DFT results

According to DD-r2SCAN, the In_Hf-Lu_Hf associate in m-HfO2 (total magnetic moment 1 μB for q = -1 and 0 μB for q = -2, metastable configuration at q = -2) (remark: one charge is never the lowest (negative U); the pair isn't bound at some charges; from an extrapolated curve; such values missed their lab check) has a reorganisation energy λ for q = -1, starting at the q = -2 equilibrium geometry of 1.19 eV and a dimensionless Huang–Rhys coupling constant S for the defect relaxing in charge state -1 from its charge -2 geometry of 37.

At the DFT-PBEsol level, the band of the symmetric N-C stretch of CH3 bonded to N (3 modes per cell) at the reacting site after the step Zn-O-H* + Hf(NMe2)4 → Zn-O-Hf(NMe2)3* + HNMe2 (earlier: ZnMe2 binds at O-H and loses Me as CH4, then H2O replaces the grafted group's Me with OH, releasing CH4) on low-cristobalite SiO2(101) (single-silanol coverage: 4.9 nm⁻²) (1.6 nm² per periodic cell) (remark: not checked against measurements; the product may have lower forms) shows an IR intensity per cell with the field normal to the surface of 15 km/mol.